First-principles data

| crystal | symmetry | case | method | remark | effective mass of electrons [mₑ] |
|---|---|---|---|---|---|
| CdMgBeSSe2 | Pmm2, orthorhombic | 1/1 superlattice | optPBE-vdW | - | 0.20 |
| ordered InBr0.5Cl0.5 | Pmmn, orthorhombic | 2/2 superlattice | LDA | doubtful | 0.24 |
| Ca2LiNaCl6 | R3, rhombohedral | 1/1 superlattice | PBEsol | - | 0.42 |
| Sn4Ca2Se3S3 | P2/c, monoclinic | 2/2 superlattice | HLE17 | - | 0.28 |
| LiNbFeSn | F-43m | - | LDA | - | 0.41 |
| BaMgBiH | P4/nmm | - | SOGGA | - | 0.30 |
| RbKO2 | Aem2 | 1 + 1 superlattice | PBEsol | - | 0.96 |
| Ni2IrCoV2Si6 | Pc, monoclinic | 2/2 superlattice | r2SCAN | doubtful | 3.48 |
| Ga4PN2Sb | I-4 | - | PBEsol | - | 0.06 |
| ordered AlSb0.5As0.5 | P-421m, tetragonal | 2/2 superlattice | PBEsol+D3(BJ) | doubtful | 0.25 |
| InHS | P-1, triclinic | - | mBEEF | - | 0.36 |
| BiCsS2 | R3m, rhombohedral | - | MN15-L | - | 0.27 |